Calculated properties

* RbInS2 [I-42d], at 3 GPa: DFT (LDA) hole conductivity effective mass (directional harmonic mean) 0.558 m_e